Formula  Theory  R(Bi-F), central atom-ligand [Å]  IAO partial charge of the central Bi atom [e]  Q$_{Bader}$ of the central Bi [e]
gaseous BiF2  PBE0-D3(BJ)  2.004  1.19  1.38